a Pca2_1 HfO2 (100) slab in vacuum (4 cation layers) (polar axis [001], F-substituted surfaces, 2 O per 25 Å² on each face exchanged for 2 F apiece) was studied in r²SCAN+rVV10 (remark: not checked against measurements), where its cation sublattice layer spacing L1–L2 (L1 at the surface, both faces averaged) equals 2.636 angstrom and its cation sublattice layer spacing L2–L3 (L1 at the surface, both faces averaged) equals 2.613 angstrom.

a vacuum-separated ZrO2 (010) slab containing 6 cation layers and constructed from the monoclinic structure (space group P21/c) (3 H2O adsorbed on each surface per 27 Å² cell) was studied in r²SCAN+rVV10 (remark: not checked against measurements), where its cation sublattice layer spacing L1–L2 (L1 at the surface, both faces averaged) equals 2.623 angstrom, its cation sublattice layer spacing L2–L3 (L1 at the surface, both faces averaged) equals 2.619 angstrom and its cation sublattice layer spacing L3–L4 (L1 at the surface, both faces averaged) equals 2.617 angstrom.